Simulation summary

With r2SCAN, we obtain for an O atom (bonded to 2 Ga and 1 Zn; 3.32 Å from the defect) at interstitial H (charge -1; as a hydroxyl; nearest metals Ga at 2.5 Å, In at 2.7 Å, In at 2.8 Å, In at 3.2 Å and Ga at 3.2 Å) in amorphous InGaZnO_x (In/Ga/Zn molar ratio 1/4/1) (remark: such values missed their lab check; a learned potential made the glass; metals trap two of the electrons, and in HSE06 such forms are almost never as stable as charge +1) a quadrupole coupling C_Q of ¹⁷O of 3.84 MHz and a field-gradient asymmetry η of 0.59.
Calculations on a free-standing (100) film of 6 cation layers cut from β (C2/m) Ga2O3 (indexed on a 12.2 × 3.0 × 5.8 Å cell, 2×1 cell, bare, doped with 1 Si for Ga and 1 N for O per 35 Å² cell, dopants in the second cation layer) with r2SCAN+rVV10 (remark: not checked against measurements) yield a mean effective coordination number of Si of 4.0, a mean bond length of Si of 1.685 Å, a mean Bader charge of Si of 3.18 e, a mean number of cations bound to N of 4, a mean bond length of N of 1.940 Å and a mean Bader charge of N of -1.89 e.
Calculations on the reactant complex of the gas-phase protolysis HfCl4 + (CH3)3CNH2 → Hf((CH3)3CNH)Cl3 + HCl (singlet) with PW6B95-D3(BJ)//ωB97X-D3(BJ) (remark: not checked against measurements) yield an enthalpy at 298 K relative to the separated reactants of -97.1 kJ/mol.
Calculations on the recoil ejection of H3O from the surface of amorphous HfO2 with 6.7 OH per nm², then modified (added HCl: 6.7 per nm²) (kick along the outward normal to the group H3O as a whole, which has no covalent bonds to the surface and whose O lies 0.41 Å below the highest atom, 1.19 nm² cell at 0 K, one trajectory after a recoil of 3.361 eV, the departing fragment being the kicked atoms with any ligands that hung on them, less any that have broken away) with r2SCAN molecular dynamics (remark: may be off, as the trajectory didn't conserve energy well; a learned potential made the glass) yield a magnetic moment within the departing fragment's atomic spheres (at 8.8 fs) of 0.00 μB, a magnetic moment within the departing fragment's atomic spheres (at 18.9 fs) of 0.00 μB, a magnetic moment within the departing fragment's atomic spheres (at 29.31 fs) of 0.00 μB, a magnetic moment within the departing fragment's atomic spheres (at 43.31 fs) of 0.00 μB, a magnetic moment within the departing fragment's atomic spheres (at 66.65 fs) of 0.00 μB and a magnetic moment within the departing fragment's atomic spheres (at 86.06 fs) of 0.00 μB.
Calculations on one Sn atom replacing one Si atom 5.3 Å under the Si-terminated (021) face of ZrSi2 (axes c < a < b) with RPBE on rescaled rev-vdW-DF2 geometries (remark: the same calculation in rev-vdW-DF2 missed its lab check on pure metals; not fully relaxed) yield a substitution energy (Sn taken from solid α-Sn, Si returned to solid Si) of 0.75 eV.
With PBEsol on HSE06 geometries, we obtain for a Hg atom occupying a Ga lattice site in β-Ga2O3 (charge 0, spin 1/2, on the Ga site with 6 O at a mean 2.00 Å, about C1 symmetry, nucleus: Hg with 6 O at 2.10 to 2.40 Å, part of the defect and with the most spin) (remark: the isotropic part lacks core polarization) an isotropic ¹⁹⁹Hg hyperfine coupling a of -761 MHz and an axial ¹⁹⁹Hg hyperfine coupling b (A∥ = a + 2b) of -148 MHz.
With r2SCAN, we obtain for an O vacancy with added 2 Cl near the interface of SiO2 on Si(001) (model 2) (0.8 Å into the Si from interface 1) (remark: one site in one model; one charge is only metastable; the same calculation in HSE06 missed its lab check) a transition level above valence band of Si (+2/+1) of -0.17 eV.
With DD-RSH-CAM, we obtain for a Pt atom occupying a B lattice site in Al7BN8 (space group Cm) (an ordered alloy) (remark: a charge may not be stable) a highest stable charge of 3 e.
Calculations on the reaction of SiH2I2 with CH3CH2OH to form SiHI2OCH2CH3 and H2 in the gas phase with transition-state theory with Eckart tunneling on ωB97M-V//ωB97X-D3(BJ) (remark: this method missed its lab check on rates) yield a log10 of the reaction probability per collision (100 °C, high-pressure limit) of -20.4, a log10 of the reaction probability per collision (200 °C, high-pressure limit) of -17.5, a log10 of the reaction probability per collision (300 °C, high-pressure limit) of -15.5 and a log10 of the reaction probability per collision (400 °C, high-pressure limit) of -14.0.
With HSE06, we obtain for a Br atom occupying an O lattice site in WO3 (space group P21/c) (on the 4e site with 2 W neighbours at a mean 1.97 Å) (remark: this charge state isn't settled) a distance from the Br atom to its nearest neighbour, O (charge +6) of 1.74 Å, a displacement of the Br atom from the lattice site (charge +6) of 2.29 Å, a distance from the Br atom to its nearest neighbour, O (charge +5) of 1.76 Å, a displacement of the Br atom from the lattice site (charge +5) of 1.77 Å, a distance from the Br atom to its nearest neighbour, O (charge +3) of 2.02 Å and a displacement of the Br atom from the lattice site (charge +3) of 1.25 Å.
With PBE0-D3(BJ)//ωB97X-D3(BJ), we obtain for the gas-phase dissociative electron attachment e⁻ + MnCp(CO)(OH2) → MnCp(CO)⁻ + H2O (remark: not checked against measurements; a ground state's spin is unsure) a thermochemical threshold energy at 0 K of -0.36 eV.
Calculations on an In atom (bonded to 5 O; 3.19 Å from the defect) at an O vacancy holding one H (charge +1; as H on metal; the missing O was bonded to 1 In and 2 Ga; nearest metals Ga at 1.7 Å, In at 2.2 Å, Ga at 2.4 Å, In at 3.2 Å and Ga at 3.6 Å) in amorphous indium gallium oxide with an atomic In:Ga ratio of 1:2 with r2SCAN (remark: such values missed their lab check, which had only other elements; a learned potential made the glass) yield a quadrupole coupling C_Q of ¹¹⁵In of -299 MHz and a field-gradient asymmetry η of 0.35.
Calculations on a Hf atom (bonded to 6 O at 1.98 to 2.60 Å; 2.7 Å from the defect's centre; 2.9 Å into the amorphous HfO2 from the electrode's outer plane) at an N vacancy (0.3 Å outside the electrode's outer plane) in a stack of amorphous HfO2 capacitor with TaN(001) electrodes and 4.8 excess O atoms per nm² with PBEsol ΔSCF on r2SCAN geometries (remark: atoms' shifts narrowly missed their lab check; one small model of the interface; the stack has a lower, rebuilt form; includes a wider rearrangement of the stack; atoms move off their sites; without the defect, a final state screened by an electron from the metal, up to 1 eV under the poorly screened one; a final state screened by an electron from the metal, up to 1 eV under the poorly screened one; the frozen core made Hf's shifts 21% too large in test molecules) yield a core-level Hf 4f binding-energy shift (relative to the same atom without the defect) of -0.10 eV, an initial-state part of the Hf 4f shift (relative to the same atom without the defect) of 0.02 eV and a final-state (screening) part of the Hf 4f shift (relative to the same atom without the defect) of -0.12 eV.
Calculations on gaseous CoCp(py) (name: (cyclopentadienyl)(pyridine)cobalt) with G0W0@ωB97X-D3(BJ)//ωB97X-D3(BJ) (remark: not checked against measurements) yield a binding energy of occupied level 19 (counted from the highest, with levels of like energy grouped) of 13.7 eV, a binding energy of occupied level 20 (counted from the highest, with levels of like energy grouped) of 14.4 eV, a binding energy of occupied level 21 (counted from the highest, with levels of like energy grouped) of 15.1 eV, a binding energy of occupied level 22 (counted from the highest, with levels of like energy grouped) of 15.6 eV, a binding energy of occupied level 23 (counted from the highest, with levels of like energy grouped) of 16.5 eV and a binding energy of occupied level 24 (counted from the highest, with levels of like energy grouped) of 16.8 eV.
Calculations on solid Re(C7H11)(CO)3 (C7H11 has SMILES C=C(C)[CH-]C(=C)C) (molecular crystal, space group P21/m, 2 formula units per primitive cell, hypothetical packing copied from the Mn analogue) with r2SCAN-D4//rev-vdW-DF2 (remark: the same calculation in rev-vdW-DF2 missed its lab check on differences between like compounds; melting and decomposition are ignored; this method overstates metal-organics' vapor pressures, on average over tenfold) yield a log10 of the vapor pressure in Pa (25 °C) of 0.8, a log10 of the vapor pressure in Pa (75 °C) of 2.9, a log10 of the vapor pressure in Pa (125 °C) of 4.5 and a sublimation temperature at a vapor pressure of 1 Torr of 327 K.
Calculations on the reaction [Ce(C2H4NO2)2(H2O)5]⁺ ⇌ [Ce(C2H4NO2)2(OH)(H2O)3] + H2O + H⁺ in aqueous solution (ligand, in any protonation state: glycinate) with ωB97M-V/SMD//B3LYP-D4 with 12 explicit outer waters (remark: this method missed its lab check; the method's mean absolute error on like measurements is 1.6 log units) yield a pKa at 25 °C of 14.3 and a standard Gibbs energy of reaction at 25 °C of 81.4 kJ/mol.